{"formula": "Ca4MgTe3S2", "sg": "Imm2", "xc": "PBEsol+D3", "remark": "doubtful: it includes the strain energy of another functional's geometry", "energy of mixing from Ca4MgS5 and Ca4MgTe5 in the Immm structure [meV/atom]": 59.57}